Computed values

According to PBEsol ΔSCF on r²SCAN+rVV10 geometries, a surface Ru atom (bonded to O and 9 Ru, and to Zn of the adsorbate; 1.2 Å below the adsorbate-free surface's top heavy atom) beside intact adsorbed ZnMe2 on Ru(0001)-(2×2) with 0.25 ML of O in hcp sites (adsorbed at a surface density of 0.99 × 10¹⁴ per cm²) (remark: its lab check passed, but had no case like this; at best metastable, as a reacted form is lower) has a core-level Ru 3d5/2 binding energy (from the Fermi level, calibrated to one measured line) of 279.98 eV and a core-level Ru 3d5/2 binding-energy shift (relative to the substrate's own line) of -0.02 eV.